a-InGaZnO4 (cooling rate 270 K/ps), O atom (bonded to 1 In and 2 Ga; to 1 In, 2 Ga and 1 Zn without the defect; 3.03 Å from the defect) at an O vacancy (charge 0; the missing O was bonded to 2 In and 1 Ga; nearest metals Ga at 1.6 Å, In at 1.7 Å, In at 2.5 Å, In at 3.5 Å and In at 3.5 Å) by LAK on r2SCAN geometries (remark: such values missed their lab check; a learned potential made the glass) -> C_Q(¹⁷O) 2.70 MHz